Calculated properties

According to PBEsol on r2SCAN geometries, an added Ru atom in a-Ru37Ta37N26 (relaxed from the largest voids, mean over sites) (remark: the same calculation in r2SCAN missed its lab check; a learned potential made the glass; single hops understate the barrier to diffusion) has a migration barrier of the lowest-energy single hop, relative to its starting site of 1.46 eV and an E_sol at the saddle point of the easiest hop, referenced to bulk Ru of 2.47 eV.